Calculated properties

Within PET-OMat-S (machine-learned potential), Lu2Mo2C3 [C2/m] ((001)-plane biaxial strain: +0.75%) is found to have a ΔE vs. the undeformed cell of 1.640 meV atom⁻¹ and an avg. in-plane stress (+ = tension) of 2.498 GPa. CdZnTe2 [R3m] (-1% biaxial strain in the (0001) plane) was studied in vdW-DF-cx+U, where its ΔE vs. the undeformed cell equals 1.477 meV atom⁻¹ and its avg. in-plane stress (+ = tension) equals -0.781 GPa. TiS3 [P21/m] (+4.5% shear strain between [010] and [001]) was studied in SCAN+rVV10, where its ΔE vs. the undeformed cell equals 1.515 meV atom⁻¹ and its tangential stress equals 1.108 GPa. Within rVV10, hafnium(IV) chloride [P2/c] ((001)-plane biaxial strain: +2%) is found to have a ΔE vs. the undeformed cell of 1.193 meV atom⁻¹ and an avg. in-plane stress (+ = tension) of 0.480 GPa.